Compound, Symmetry, System, Theory, Change in total cell magnetisation on addition of one fluorine atom [Bohr magnetons]
Zr4MoC5, R-3m, interstitial F, r²SCAN, 0.00